Calculated properties

compound & space group & method & remark & result & expt. \\
\hline
LaScIr & Pnma & DFT-r2SCAN & - & nearest neighbours (Sc–Ir) 2.63 Å; nearest neighbours (La–Ir) 2.70 Å & - \\
Ti2FeRh intermetallic & P4/mmm & DFT-r2SCAN & - & reflectance (450 nm) 48 %; reflectance (550 nm) 50 %; reflectance (633 nm) 54 %; reflectance (650 nm) 55 % & - \\
Zr4Ni3Al16 & P4/mmm & DFT-r2SCAN & - & plasma frequency 3.71 eV; rms Fermi velocity 4.62 ×10⁵ m/s; resistivity times mean free path 17.8 ×10⁻¹⁶ Ω m²; lowest plasma frequency 3.30 eV; highest plasma frequency 3.89 eV; resistivity times mean free path along best axis 17.0 ×10⁻¹⁶ Ω m² & - \\
C6H4KN3O3S & P212121 & r²SCAN+rVV10 shifted to the HSE06 gap & - & onset of direct absorption at 1 per μm 4.54 eV; calculated onset above band gap 0.12 eV; onset of direct absorption at 10 per μm 4.72 eV; direct absorption at 589 nm 0.00 per μm; efficiency of an ideal solar cell 0.5 μm thick by direct absorption 0.0 % & - \\
Ca2MgPtAl3Ge2 & Amm2 & DFT-r2SCAN & - & mean Bader charge (Ca) 1.33 e; mean Bader charge (Mg) 1.60 e; mean Bader charge (Pt) -3.88 e; mean Bader charge (Al) 1.38 e; mean Bader charge (Ge) -2.26 e & - \\
ZrNb5Mo6 intermetallic & Immm & DFT-r2SCAN & - & colour CIELAB (L*) 79; colour CIELAB (a*) 3; colour CIELAB (b*) -1; colour CIELAB (C*) 3 & - \\
FeAl2 intermetallic & Fd-3m & DFT-r2SCAN & metallic, and in good metals electrons carry most of the heat & bulk over shear modulus 1.73; longitudinal sound speed 6.76 km/s; transverse sound speed 3.86 km/s; mean sound speed 4.29 km/s; Debye temperature 535 K; minimum lattice thermal conductivity 1.4 W/(m K) & - \\
potassium zinc tin fluoride K4Zn3SnF12 & Im-3m & r²SCAN shifted to the HSE06 gap & - & onset of direct absorption at 10 per μm 4.96 eV; direct absorption at 589 nm 0.00 per μm; efficiency of an ideal solar cell 0.5 μm thick by direct absorption 0.0 % & - \\
LiGaOS & Pmc2_1 & DFT-r2SCAN & - & mean Bader charge (Li) 0.90 e; mean Bader charge (Ga) 1.62 e; mean Bader charge (O) -1.39 e; mean Bader charge (S) -1.13 e & - \\
potassium europium vanadium oxide K3EuV2O8 & P2_1/m & DFT-HSE06 & - & calculated least direct gap 3.23 eV & - \\
SrMgNiF6 & P-31c & r²SCAN+U & - & bulk over shear modulus 2.47; longitudinal sound speed 5.55 km/s; transverse sound speed 2.85 km/s; mean sound speed 3.19 km/s; Debye temperature 396 K; minimum lattice thermal conductivity 1.1 W/(m K) & - \\
Sr3As2 (tristrontium diarsenide) & I-42d & r²SCAN+rVV10 & - & formation energy -1.34 eV per atom & Sr3As2 (phase not stated): formation enthalpy -147.3 kcal/mol (298 K) \\
Ba2CuMgCr2F14 & C2/c & r²SCAN+U shifted to the HSE06 gap & - & refractive index at 589 nm (at 15° from a) 1.53; refractive index at 589 nm (along b) 1.54; refractive index at 589 nm (at 17° from c) 1.54 & - \\
LaMgCu4Al2 & R-3m & DFT-r2SCAN & - & mean Bader charge (La) 1.44 e; mean Bader charge (Mg) 1.58 e; mean Bader charge (Cu) -1.33 e; mean Bader charge (Al) 1.16 e & - \\
K2NiBr2Cl4 & I4/mmm & r²SCAN+U+rVV10 & - & energy above hull 148 meV/atom; density 3.23 g/cm³ & - \\
hafnium niobium nitride Hf4NbN5 & I4/m & DFT-r2SCAN & - & elastic constant (C16) 65.4 GPa & - \\